Simulation summary

| Compound | Case | Theory | Remark | Result |
|---|---|---|---|---|
| BHOC(CH3)(CHC(CH3)(O)) adsorbate on Mo(110) | - | rev-vdW-DF2 | - | net QTAIM charge on the adsorbate -1.66 e; change in work function due to adsorption of one adsorbate per 1.12 nm² -0.40 eV; highest harmonic wavenumber of the adsorbate 3027 cm^-1 |
| H2O on fluorinated monoclinic HfO2(-111) with 18.3 F/nm² | coverage 0.76 per nm², intact | r2SCAN+rVV10 | the surface is metastable, as it has a lower form; a bond of the surface opens | net atoms-in-molecules (Bader) charge on the adsorbate 0.07 e; adsorbate-induced shift of the vacuum level -0.34 eV |
| CO on unpassivated, bare Ru(0001) | coverage 0.99 per nm², intact | r2SCAN+rVV10 | - | net atoms-in-molecules (Bader) charge on the adsorbate -0.25 e; change in work function on adsorption (ΔΦ) 0.19 eV |
| Rh(111) slab with adsorbed atomic C | - | rev-vdW-DF2 | - | net QTAIM charge on the adsorbate -0.40 e; change in work function due to adsorption of one adsorbate per 1.01 nm² 0.10 eV; highest harmonic wavenumber of the adsorbate 548 cm^-1 |
| Ir(CH2CHCH2)(CO)2(ads) on Ir(211) | - | rev-vdW-DF2 | - | net QTAIM charge on the adsorbate -0.16 e; change in work function due to adsorption of one adsorbate per 1.09 nm² -0.12 eV; highest harmonic wavenumber of the adsorbate 3009 cm^-1 |
| benzotriazole adsorbed on amorphous SiO2 with 4.1 OH per nm² | coverage 0.69 per nm², intact | r2SCAN+rVV10 | one small patch, and a learned potential made the glass; the surface is metastable, as it has a lower form | net atoms-in-molecules (Bader) charge on the adsorbate 0.10 e; adsorbate-induced shift of the vacuum level 0.33 eV |
| thiophene adsorbed on fluorinated α-Al2O3(0001), with 15.3 bridging F per nm² | coverage 0.73 per nm², intact | r2SCAN+rVV10 | - | net atoms-in-molecules (Bader) charge on the adsorbate 0.03 e; adsorbate-induced shift of the vacuum level 0.00 eV |
| SF6 on the Ti-ended clean TiN(111) slab | coverage 1.08 per nm², intact | r2SCAN+rVV10 | the slab's magnetism is unchecked; the slab's magnetism is probably much exaggerated; at best metastable, as a reacted form is lower in r2SCAN+rVV10 | net atoms-in-molecules (Bader) charge on the adsorbate -0.13 e; change in work function on adsorption (ΔΦ) -0.32 eV; absolute Hirshfeld spin moment of the adsorbate 0.09 μ_B |